DFT results

Formula, Symmetry, Method, Effective mass of electrons [mₑ]
KAlTe2, C2, r2SCAN, 0.76